DFT results

r²SCAN predicts that SrAg₅Bi₃ (Cmcm) has an E_form of -0.1 eV per atom.